Formula	Theory	Cu-H distance in the transition state (breaking bond) [Å]	H-H distance in the transition state (forming bond) [Å]	Magnitude of the transition state's imaginary frequency (rigid slab) [cm-1]	Net Bader charge on the adsorbate in the transition state [e]	Zero-point correction to the forward barrier [eV]
the reaction CuH* + H* → Cu* + H2* on Cu(111)	rev-vdW-DF2	1.85	1.06	829	-0.11	-0.06